Computed values

CHGNet 0.3.0 (machine-learned potential) gives BaVAs2O8 (space group C2/m) a shear modulus (Hill average) of 23.57 GPa, a Young's modulus (Hill average) of 59.84 GPa, a Poisson's ratio (Hill average) of 0.270, a longitudinal speed of sound in a polycrystal of 4.191 km/s, a transverse speed of sound in a polycrystal of 2.354 km/s and an elastic Debye temperature of 315.1 K.
PET-OMat-S (machine-learned potential) predicts that Co1 H6 Li1 Na2 (space group Fm-3m, cubic) has a shear modulus (Hill average) of 30.24 GPa, a Young's modulus (Hill average) of 72.56 GPa, an elastic constant C11 of 70.07 GPa, an elastic constant C12 of 25.40 GPa, an elastic constant C44 of 37.04 GPa and a Poisson's ratio (Hill average) of 0.200.
MACE-MPA-0 (machine-learned potential) gives O4 Sr2 W1 (space group I4/mmm, tetragonal) a shear modulus (Hill average) of 53.20 GPa, a Young's modulus (Hill average) of 139.1 GPa, an elastic constant C11 of 229.7 GPa, an elastic constant C12 of 76.37 GPa, an elastic constant C13 of 76.89 GPa and an elastic constant C33 of 171.4 GPa.
r2SCAN gives Ca3 Cd2 Cu2 P4 (space group P-3m1, trigonal) a shear modulus (Hill average) of 46.51 GPa, a Young's modulus (Hill average) of 114.3 GPa, an elastic constant C11 of 156.0 GPa, an elastic constant C12 of 46.01 GPa and an elastic constant C13 of 35.31 GPa.
Stillinger-Weber (force field) predicts that Hg1 S5 Se1 Zn5 (space group P3m1, trigonal) has a shear modulus (Hill average) of 27.50 GPa, a Young's modulus (Hill average) of 74.25 GPa, an elastic constant C11 of 119.0 GPa, an elastic constant C12 of 62.28 GPa, an elastic constant C13 of 62.38 GPa and an elastic constant C33 of 131.3 GPa.
SevenNet-l3i5 (machine-learned potential) predicts that Ag2 Ga1 La4 Zn1 (space group R-3m, rhombohedral) has a shear modulus (Hill average) of 15.39 GPa, a Young's modulus (Hill average) of 41.67 GPa, an elastic constant C11 of 71.65 GPa, an elastic constant C12 of 37.49 GPa, an elastic constant C13 of 34.00 GPa and an elastic constant C33 of 72.34 GPa.
PET-OMat-S (machine-learned potential) predicts that Pd4 Sc1 Sr2 Y1 Zn4 (space group C2/m, monoclinic) has a shear modulus (Hill average) of 20.07 GPa, a Young's modulus (Hill average) of 53.92 GPa, a Poisson's ratio (Hill average) of 0.343, a longitudinal speed of sound in a polycrystal of 3.656 km/s, a transverse speed of sound in a polycrystal of 1.786 km/s and an elastic Debye temperature of 213.5 K.
SevenNet-l3i5 (machine-learned potential) gives Pb3BiO6 (space group R-3) a shear modulus (Hill average) of 36.75 GPa, a Young's modulus (Hill average) of 95.64 GPa, an elastic constant C11 of 149.3 GPa, an elastic constant C12 of 76.38 GPa, an elastic constant C13 of 49.07 GPa and an elastic constant C33 of 99.81 GPa.
PBEsol predicts that F6 In1 Ru1 (space group R-3m, rhombohedral) (remark: not the ground state) has a shear modulus (Hill average) of 5.36 GPa, a Young's modulus (Hill average) of 14.24 GPa, an elastic constant C11 of 22.28 GPa, an elastic constant C12 of 14.65 GPa, an elastic constant C13 of 5.33 GPa and an elastic constant C33 of 28.85 GPa.
Stillinger-Weber (force field) predicts that Cd2 Hg1 Te4 Zn1 (space group Pm, monoclinic) has a shear modulus (Hill average) of 18.73 GPa, a Young's modulus (Hill average) of 49.36 GPa, a Poisson's ratio (Hill average) of 0.318, a longitudinal speed of sound in a polycrystal of 3.308 km/s, a transverse speed of sound in a polycrystal of 1.709 km/s and an elastic Debye temperature of 178.7 K.
MACE-MPA-0 (machine-learned potential) predicts that Ge1 Ni1 Ti1 (space group P4/nmm, tetragonal) has a shear modulus (Hill average) of 52.33 GPa, a Young's modulus (Hill average) of 140.2 GPa, an elastic constant C11 of 189.4 GPa, an elastic constant C12 of 107.0 GPa, an elastic constant C13 of 132.4 GPa and an elastic constant C33 of 188.8 GPa.
r2SCAN predicts that Ga2 Se7 Si2 (space group C2/m, monoclinic) has a shear modulus (Hill average) of 19.88 GPa, a Young's modulus (Hill average) of 51.83 GPa, a Poisson's ratio (Hill average) of 0.303, a longitudinal speed of sound in a polycrystal of 4.002 km/s and a transverse speed of sound in a polycrystal of 2.126 km/s.